Calculations on CoSi<sub>2</sub>/Si (type A, doping 3 × 10²⁰ cm⁻³) with VASP (PBE) yield an electron barrier of 0.147 eV, a Fermi level's depth in the slab's own bands of 0.00 eV and a log10 of the p-type contact resistivity of -8.64 Ω cm².